{"compound": "cubic BAs", "space_group": "No. 216", "system": "Y-for-B substitution (YB), q = +2, Y displaced from the lattice site after relaxation", "method": "HSE06", "remark": "rough, as its electronic state depends on the k-points", "distance from Y to As (the 2 nearest As among the neighbors of Y and of its starting site) [Å]": 2.53, "distance from Y to As (the 3rd nearest As among the neighbors of Y and of its starting site) [Å]": 2.54, "distance from Y to B (the 2 nearest B among the neighbors of Y and of its starting site) [Å]": 2.71, "distance from Y to B (the 3rd nearest B among the neighbors of Y and of its starting site) [Å]": 2.75, "distance from Y to As (the 4th nearest As among the neighbors of Y and of its starting site) [Å]": 2.87}